When Ag3Au [Cmmm, no. 65] (strained +3.6% in shear between [010] and [100]) is calculated with PBEsol, the average DOS within approximately ±0.2 eV of the Fermi level is 0.277 states/eV per atom.
When Zn2PF [P-6m2] is calculated with PBEsol+D3 (remark: doubtful), the average DOS within approximately ±0.2 eV of the Fermi level is 0.082 states/eV per atom.
We ran SCAN on Co3PtGeSi3 [R3] and found that its average DOS within approximately ±0.2 eV of the Fermi level is 0.446 states/eV per atom.
We ran PW91 on Co3NiCu4 [C2] (+1% biaxial strain in the (100) plane) and found that its average DOS within approximately ±0.2 eV of the Fermi level is 1.025 states/eV per atom, its near-EF spin polarization is -68.92 % and its max. atomic spin moment ms is 1.614 μ_B.
When 1T-TiLiS2 is calculated with revPBE, the average DOS within approximately ±0.2 eV of the Fermi level is 0.495 states/eV per atom and the ⟨vF⟩ is 3.816 10⁵ m/s.
When GaInN2 [P4/mmm, no. 123] (under an applied pressure of 5 GPa) is calculated with PBE (remark: doubtful), the average DOS within approximately ±0.2 eV of the Fermi level is 0.089 states/eV per atom.
When NbVCP [P-6m2, no. 187] ((10-10) plane strained biaxially by -2.4%) is calculated with PBEsol, the average DOS within approximately ±0.2 eV of the Fermi level is 0.378 states/eV per atom, the E_strained − E_unstrained is 20.74 meV/atom and the mean in-plane stress (negative in compression) is -11.73 GPa.
When MgCu4O5 [R3m] is calculated with PBE, the average DOS within approximately ±0.2 eV of the Fermi level is 1.000 states/eV per atom, the near-EF spin polarization is -12.41 % and the max. atomic spin moment ms is 0.270 μ_B.
We ran PBE+D3(BJ) on In2CdGeO6 [P-6m2, no. 187] (keeping the CdIn2SiO6 lattice) and found that its average DOS within approximately ±0.2 eV of the Fermi level is 0.089 states/eV per atom.
When VO2(R) is calculated with PW91, the average DOS within approximately ±0.2 eV of the Fermi level is 0.496 states/eV per atom, the near-EF spin polarization is 87.85 % and the max. atomic spin moment ms is 0.987 μ_B.
When VAuO2 [R-3m, no. 166] is calculated with PBEsol (remark: doubtful), the average DOS within approximately ±0.2 eV of the Fermi level is 0.802 states/eV per atom and the ⟨vF⟩ is 2.875 10⁵ m/s.
When AlB2-type ZrB2 [P6/mmm] (+3.6% uniaxial strain along [11-20], other dimensions held) is calculated with r²SCAN, the average DOS within approximately ±0.2 eV of the Fermi level is 0.104 states/eV per atom, the E_strained − E_unstrained is 22.13 meV/atom and the σ (uniaxial, tension positive) is 18.53 GPa.
We ran PBEsol+D3 on Ag3Cu3Sn2 [Pmm2] and found that its average DOS within approximately ±0.2 eV of the Fermi level is 0.264 states/eV per atom.
We ran RPBE on PtCoGe2Si2 [R-3m, no. 166] (keeping the CoNiGe2Si2 lattice) and found that its average DOS within approximately ±0.2 eV of the Fermi level is 0.212 states/eV per atom.
When SrPt2As2 [P4/nmm] is calculated with WC (remark: doubtful), the average DOS within approximately ±0.2 eV of the Fermi level is 0.618 states/eV per atom.
We ran PW91 on Ti2HfN3 [P-3m1, no. 164] and found that its average DOS within approximately ±0.2 eV of the Fermi level is 0.350 states/eV per atom.
We ran PBEsol on Nb4TaN5 [P-6m2, no. 187] (under uniaxial strain of -1% in the [11-20] direction) and found that its average DOS within approximately ±0.2 eV of the Fermi level is 0.098 states/eV per atom, its E_strained − E_unstrained is 1.792 meV/atom and its σ (uniaxial, tension positive) is -5.417 GPa.
When Ni3PtSiGe3 [Pm, no. 6] is calculated with PBE, the average DOS within approximately ±0.2 eV of the Fermi level is 0.326 states/eV per atom.
When Al3P2As [P-3m1, no. 164] is calculated with r2SCAN+D3(BJ), the average DOS within approximately ±0.2 eV of the Fermi level is 0.251 states/eV per atom.
Experimentally, NbC (Fm-3m) has a shear modulus of 200 GPa (cubic, 293 K), a Young's modulus of 580 GPa, a C11 of 620 GPa (rock salt, single crystal) and a C12 of 200 GPa (rock salt, single crystal). When rock-salt NbC [Fm-3m] is calculated with r²SCAN, the average DOS within approximately ±0.2 eV of the Fermi level is 0.353 states/eV per atom, the ⟨vF⟩ is 8.428 10⁵ m/s, the isotropic shear modulus μ (Hill approximation) is 216.7 GPa, the E_VRH is 528.0 GPa, the elastic stiffness coefficient c11 is 680.5 GPa and the elastic stiffness coefficient c12 is 128.4 GPa.
When In2Al2N3P [Pmm2] (on the lattice of Ga2Al2N3P) is calculated with LDA, the average DOS within approximately ±0.2 eV of the Fermi level is 0.057 states/eV per atom.
When Sn8AuSb [C222, no. 21] (under an applied pressure of 4 GPa) is calculated with r²SCAN (remark: doubtful), the average DOS within approximately ±0.2 eV of the Fermi level is 0.479 states/eV per atom.
When AgW4 [Fmmm, no. 69] ((001) biaxial strain, ε∥ = +2.4%, ε⊥ = 0) is calculated with PBEsol, the average DOS within approximately ±0.2 eV of the Fermi level is 0.588 states/eV per atom.
We ran PBEsol on MoHfCN [P3m1, no. 156] ((0001) plane strained biaxially by -1.2%) and found that its average DOS within approximately ±0.2 eV of the Fermi level is 0.701 states/eV per atom, its ⟨vF⟩ is 3.226 10⁵ m/s, its E_strained − E_unstrained is 3.606 meV/atom and its mean in-plane stress (negative in compression) is -4.419 GPa.
We ran BLYP on WNb2Ta2C5 [Imm2, no. 44] and found that its average DOS within approximately ±0.2 eV of the Fermi level is 0.405 states/eV per atom.
We ran PW91 on WTaCSi [R3m] and found that its average DOS within approximately ±0.2 eV of the Fermi level is 0.729 states/eV per atom and its ⟨vF⟩ is 4.142 10⁵ m/s.
When an isolated sheet of WTe2 (in-plane uniaxial ε = +2%, ⊥ shortest lattice translation) is calculated with PBEsol, the average DOS within approximately ±0.2 eV of the Fermi level is 0.208 states/eV per atom, the E_strained − E_unstrained is 4.968 meV/atom and the in-plane uniaxial stress (+ tensile, − compressive) is 2.050 N/m.
When VFe2Al [Fm-3m] (-4.5% uniaxial strain along [001]) is calculated with LDA (remark: doubtful), the average DOS within approximately ±0.2 eV of the Fermi level is 0.141 states/eV per atom.
We ran r²SCAN on Co3Pt2Cu3 [P4mm] (-2% biaxial strain in the (001) plane) and found that its average DOS within approximately ±0.2 eV of the Fermi level is 0.640 states/eV per atom, its near-EF spin polarization is -59.29 % and its max. atomic spin moment ms is 2.043 μ_B.
When C15 NaPt2 [Fd-3m] (at 2.5 GPa) is calculated with PBE, the average DOS within approximately ±0.2 eV of the Fermi level is 0.400 states/eV per atom.
We ran PBEsol on CdHg6Li [P4/mmm, no. 123] (keeping the LiAu6Cd lattice) and found that its average DOS within approximately ±0.2 eV of the Fermi level is 0.247 states/eV per atom.
We ran PBE on IrTi3Si4 [Pm, no. 6] (under uniaxial strain of -3% in the [001] direction) and found that its average DOS within approximately ±0.2 eV of the Fermi level is 0.538 states/eV per atom.